r2SCAN+rVV10 run on amorphous GeSe2, one Kr atom, at one cell's bottleneck, centred 2.23 Å from the nearest atom of the undisturbed glass, closest contact Kr to Se 3.14 Å (remark: a learned potential made the glass) finished: hopping distance for the barrier crossing = 3.3 Å, Δr_max of the glass atoms (initial to final state of the jump) = 1.5 Å, activation energy for that single hop out of the shallower well (coarser computational settings) = 0.11 eV, activation energy for that single hop out of the deeper well (coarser computational settings) = 0.47 eV
r2SCAN+rVV10 run on glassy SnO2, one Kr atom, at one cell's bottleneck, in a ring of 6 Sn and 6 O atoms, centred 1.59 Å from the nearest atom of the undisturbed glass, closest contact Kr to O 2.48 Å (remark: a learned potential made the glass; bonds of the glass change; a lower path may be missing) finished: hopping distance for the barrier crossing = 3.0 Å, Δr_max of the glass atoms (initial to final state of the jump) = 1.6 Å, activation energy for that single hop out of the shallower well (coarser computational settings) = 0.62 eV, activation energy for that single hop out of the deeper well (coarser computational settings) = 2.98 eV
r2SCAN+rVV10 run on glassy Hf2Si2O5N2, one triplet O2 molecule, at one cell's bottleneck, in a ring of 6 Si, 4 N and 2 O atoms, centred 2.14 Å from the nearest atom of the undisturbed glass, closest contact O to O 2.30 Å (remark: a learned potential made the glass; the search can miss sites where the gas takes an electron or reacts; for the intact gas, which may also react with the glass) finished: hopping distance for the barrier crossing = 3.7 Å, Δr_max of the glass atoms (initial to final state of the jump) = 0.5 Å, activation energy for that single hop out of the shallower well (coarser computational settings) = 0.64 eV, activation energy for that single hop out of the deeper well (coarser computational settings) = 1.04 eV